(0001) surface of β-Si$_{3}$N$_{4}$ terminated by NH$_{2}$ (6.0 nm⁻²) and NH (6.0 nm⁻²), etch step (*N)2(*NH)Si(SH) + HF(g) → (*N)2(*NH)SiF + H2S(g) (HF replacing SH), supercell cross-section 1.50 nm² by transition-state theory on HSE06-D3(BJ)//r²SCAN+rVV10 with a CCSD(T) cluster correction (remark: r2SCAN+rVV10 missed its lab check on barriers) => log10 of the rate constant in s⁻¹ for reaction from the adsorbed state at 25 °C -26.4, log10 of the rate constant in s⁻¹ for reaction from the adsorbed state at 250 °C -9.7, log10 of the rate constant in s⁻¹ for reaction from the adsorbed state at 600 °C -0.7
clean rutile TiO$_{2}$(110) surface, ligand transfer O* + Hacnac → O-H* + acnac* (acnac = 4-iminopent-2-en-2-olate), which hands acnac to a top Ti atom (originally bonded to 5 O), 1.15 nm^2 surface supercell by transition-state theory on r²SCAN+rVV10 (remark: not checked against measurements; sensitive to the slab's thickness) => log10 of the rate constant (s⁻¹) from the adsorbed state at 150 °C 6.8, log10 of the rate constant (s⁻¹) from the adsorbed state at 250 °C 7.9, log10 of the rate constant (s⁻¹) from the adsorbed state at 350 °C 8.7
Ge(100)-(2×1) with one SH and one H on each dimer, all SH on the same side of the dimer row, etch step (*Ge)2(*GeH)Ge(SH) + H2O(g) + H2O(g) → (*Ge)2Ge(OH)(SH) + *GeH2 + H2O(g) (H2O breaking the Ge-Ge dimer bond, with a second H2O as the proton's relay), the site Ge atom begins bonded to S at 2.26 Å and to Ge at 2.45, 2.46, 2.50 Å, 1.28 nm² lateral cell by transition-state theory on ωB97M-V//r²SCAN+rVV10 (remark: r2SCAN+rVV10 missed its lab check on barriers) => log10 of the rate constant (s⁻¹) from the adsorbed state at 25 °C -13.6, log10 of the rate constant (s⁻¹) from the adsorbed state at 250 °C -2.7, log10 of the rate constant (s⁻¹) from the adsorbed state at 600 °C 3.0
α-cristobalite SiO2(101) with 4.9 single silanols per nm², reaction Si-O-H* + InMe3 → Si-O-InMe2* + CH4 (next cycle's ligand exchange; following O-H* + SiCl4 → O-SiCl3* + HCl and then O-SiCl3* + H2O → O-SiCl2(OH)* + HCl and then O-SiCl2(OH)* + H2O → O-SiCl(OH)2* + HCl and then O-SiCl(OH)2* + H2O → O-Si(OH)3* + HCl; the grafted Si is bonded to one O of the surface), 1.63 nm² cell by transition-state theory on HSE06-D3(BJ)//r²SCAN+rVV10 (remark: r2SCAN+rVV10 missed its lab check on barriers) => log10 of the rate constant (s⁻¹) for reaction from the adsorbed state at 300 °C 7.6, log10 of the rate constant (s⁻¹) for reaction from the adsorbed state at 400 °C 8.4